First-principles data

According to GGA-PBEsol, rhombohedral LiLa2TaO6 [R-3] has a calculated minimum direct energy gap of 3.984 eV.

At the HSE06 level, the (110) surface plane of cubic double perovskite Cs2KInCl6 (7.7 Å film) shows a calculated minimum direct energy gap of 4.966 eV.

At the HISS+SOC level, the (110) surface of GaAlSb2 [I-42d] (4.3 Å film) shows a calculated minimum direct energy gap of 2.176 eV.

At the TASK level, lonsdaleite Si shows a calculated minimum direct energy gap of 1.835 eV. Measurements on Si (Fd-3m) find a smallest direct gap of 3.5 eV (298 K, at zone centre).